formula  symmetry  case  functional  remark  result
orthorhombic zirconium copper germanide Zr2CuGe4  Cmcm, orthorhombic  r2SCAN structure, axes c < a < b  r2SCAN + spin-orbit coupling + Boltzmann transport with a constant relaxation time  the same calculation in r2SCAN missed its lab check on Hall coefficients for a constant mean free path; so anisotropic that a polycrystal's value can lie far from the mean  ordinary RH at 295 K (H ∥ a, low-field limit, negative if electron-like) 10.7 ×10⁻¹⁰ m³/C; ordinary RH (B ∥ b, B → 0, 295 K) -0.043 ×10⁻¹⁰ m³/C; ordinary weak-field Hall coefficient at 295 K with the field along the c axis (negative for electron-like carriers) 11.2 ×10⁻¹⁰ m³/C; direction-averaged initial slope dρ_H/dB of the ordinary Hall resistivity at 295 K (negative if electron-like) 7.30 ×10⁻¹⁰ m³/C
wurtzite ZnO co-doped with Na (4.17% of cation sites) and Sc (4.17% of cation sites)  -  stress-free, one quasi-random Zn44Na2Sc2O48 cell  DFT-r2SCAN  the same calculation in r2SCAN+rVV10 missed its lab check  ε∞,⊥ 4.16; optical dielectric constant along the c-axis 4.23
a free-standing (011) film of 4 cation layers cut from polar orthorhombic (Pca21) Hf0.5Zr0.5O2  -  polar axis c, Hf and Zr in alternate planes, with 3 H2O taken up on each face and 1 × (H⁺ taken off on the positive face and H⁺ added on the negative face) per 37 Å² cell  HSE06 on r2SCAN+rVV10 geometries  not checked against measurements; sensitive to the arrangement of H; the k-mesh can miss a band edge  ionization potential (IP) on the positive-polarization side 7.53 eV; ionisation energy I of the surface with negative bound charge 6.61 eV; depth of the conduction band minimum below the vacuum level of the positive polar face 1.99 eV; electron affinity χ of the negatively poled surface 1.07 eV; theoretical energy band gap (counting any surface states) 5.54 eV
second intermediate in the aqueous cleavage of the Ge-O bond of Ge(OH)3-OGe(OH)3 (a cluster model of GeO2) by NH2OH (by its O)  -  3 further explicit waters, etchant at 1 mol/L, associative path; at this point: adduct  B3LYP-D4/C-PCM  -  Ge–O distance to the leaving group 2.072 Å
hydrogenated amorphous silicon carbonitride (SiCN:H) with 39% H (modelled as Si36N22C28H54)  -  reaction Si-N + HBr → Si-Br + H-N of one molecule with one Si-N bond, at one 1.76 Å bond picked as typical, with the attacked Si bonded to 1 H, 1 N and 2 C, and the leaving N to 3 Si at angles of 106° and 117° to the bond  r2SCAN+rVV10  the glass is a bond-switching model; the highest of 2 saddles  theoretical Eg (Γ point, TS) 3.94 eV
amorphous SiO2 with 4.1 OH per nm²  -  reaction O-[C4H12NSi]* + Ru(acac)3 → O-Ru(acac)2* + [C4H12NSi]acac (Ru(acac)3 = tris(acetylacetonato)ruthenium) at a full inhibitor layer of bis(dimethylamino)dimethylsilane (bound by SiMe2(NMe2)2 + H* → SiC4H12N* + C2H7N; 2.1 per nm²), 1.45 nm² cell  r2SCAN+rVV10  not checked against measurements; a higher saddle may lie on the way; crowded by its periodic images; one patch of a glass that a learned potential made; the slab has a lower form  activation energy from the adsorbed state 3.56 eV
gallium arsenide GaAs  -  N–H complex (N_{As}–H_{i}), charge +1  DFT-r2SCAN  such values missed their lab check, which had only other elements; one k-point can split like atoms by about 0.3 eV  Ga 2p ΔBE (initial state, defective minus perfect crystal, 3-atom average at 2.2 Å from the defect center) 0.60 eV; initial-state Ga 2p core-level binding energy shift relative to the pristine crystal for an atom 3.0 Å from the defect center 0.85 eV; initial-state Ga 2p core-level binding energy shift relative to the pristine crystal for an atom 4.7 Å from the defect center 0.25 eV
HfO2/SiO2/(001) Si heterostructure  -  added O atom (bonded to 1 H at 0.96 Å and 1 Si at 1.64 Å with an angle of 121°; 0.3 Å into the amorphous SiO2 from the Si/SiO2 interface at the channel's upper face) at a Si dangling bond (backed by two Si and one O) with added OH (charge 0; 0.2 Å into the amorphous SiO2 from the Si/SiO2 interface at the channel's upper face) in a stack  HSE06 ΔSCF  atoms' shifts narrowly missed their lab check; one small model of the interface  ΔEB(O 1s) relative to the average inside the defect-free amorphous SiO2 on the upper channel surface -0.57 eV
cubic Si  Fd-3m, cubic  Sb substituting for Si at the interstitial-type Frank partial, Burgers vector 1/3⟨111⟩, line along ⟨110⟩, fault plane (111), core structure: 5/7 ring, with every atom fourfold, one defect per 15.4 Å of line  dielectric-dependent r2SCAN hybrid on r2SCAN geometries  the same calculation in r2SCAN missed its lab check  defect–dislocation interaction energy at defect charge q = +1, with attraction counted as positive 0.49 eV
gas-phase dissociation SiMe(OEt)2 → Si(OEt)2 + CH3  -  -  CCSD(T)//ωB97X-D3(BJ)  not checked against measurements  BDE(0 K) 1.67 eV
gaseous Zn(NH2)  -  name: amidozinc  ωB97M-V without VV10//ωB97X-D3(BJ)  -  permanent dipole moment (PDM) 1.06 D
α-Si3N4  -  interstitial Al (Al_{i})  DFT-HSE06  a lower state may be missing; this method missed its lab check  highest stable defect charge state 3 e; lowest stable defect charge state -3 e
the aqueous cleavage of the Si-C bond of Si(CH3)2(OH)-CH3 (a cluster model of a low-k organosilicate) by F⁻  -  3 further explicit waters, etchant at 1 mol/L, direct path with no adduct  r2SCAN-D4/SMD//B3LYP-D4  this method missed its lab check; the change with temperature is unreliable  log10 of the Eyring rate constant per bond (s⁻¹) at 80 °C and 1 M etchant -12.7
amorphous InGaZnO4 (a-InGaZnO4)  -  O atom (bonded to 1 In, 1 Ga and 2 Zn; 2.50 Å from the defect) at an O vacancy (charge +2; the missing O was bonded to 1 In, 2 Ga and 1 Zn; nearest metals In at 2.3 Å, Zn at 2.3 Å, Ga at 2.4 Å, Ga at 2.7 Å and Ga at 2.9 Å)  DFT-r2SCAN  not checked against measurements; a learned potential made the glass; includes a lasting rearrangement of the glass; without the cell's charged background, about 0.2 eV higher per unit of positive charge; with the core hole its sign may differ  initial-state ΔBE(O 1s) vs. the O mean in the defect-free film 0.49 eV; change in the atom's initial-state O 1s binding energy on introducing the defect 0.48 eV
otherwise H-covered Ge(001)-2×1, with its top layer of Si  -  band of the wag of SiH2 bonded to two Ge (mixed with the bend of SiH bonded to Cl and two Ge; one mode per cell) at the reacting site before the step Cl* + H* → HCl(g) (with both atoms from the first of two neighbouring top atoms that aren't dimerised (SiH-Cl and SiH-H); each site atom also has an outer H), 2.6 nm² cell  r2SCAN+rVV10  not checked against measurements; this method's intensities are noisy on Si and Ge, and weak ones by twofold or more  IR intensity per cell with the field normal to the surface 0.0 km/mol
the reaction SiC* → C* + Si* on Al-terminated RuAl(100)  -  -  rev-vdW-DF2  not checked against measurements  energy change of the surface reaction, each species adsorbed on its own 0.32 eV